r2SCAN+rVV10 gives a single Cu adatom on 3%-biaxially-tensile-strained monolayer WSe₂ a closest Se separation at the energetically most favourable adsorption site of 2.36 angstrom, a height above the topmost atom of the clean surface at the most stable adsorption site of 1.24 angstrom, a Bader charge in the ground-state adsorption site of 0.26 e and an absolute Hirshfeld spin moment of the adatom at its most stable site of 0.35 μ_B. r2SCAN+rVV10 gives a single Co adatom on monolayer 1T-HfSe2 (remark: functionals disagree on its spin) a closest Se separation at the energetically most favourable adsorption site of 2.30 angstrom, a height above the topmost atom of the clean surface at the most stable adsorption site of 0.29 angstrom, a Bader charge in the ground-state adsorption site of 0.18 e and an absolute Hirshfeld spin moment of the adatom at its most stable site of 1.37 μ_B.